{"compound": "an O vacancy near the interface of GeO2 on Ge(111)", "system": "4.7 Å into the amorphous GeO2 from interface 1, at a site bonded to 2 Ge", "method": "TASK", "remark": "one site in one model; shallow levels aren't counted", "stable defect charge state q from VBM to CBM of Ge [e]": 0.00}